First-principles data

formula  symmetry  system  method  average DOS within approximately ±0.2 eV of the Fermi level [states/eV per atom]
BaZrTe$_{6}$  #38  atomically thin sheet, 2-layer stack  PBE+D3(BJ)  0.374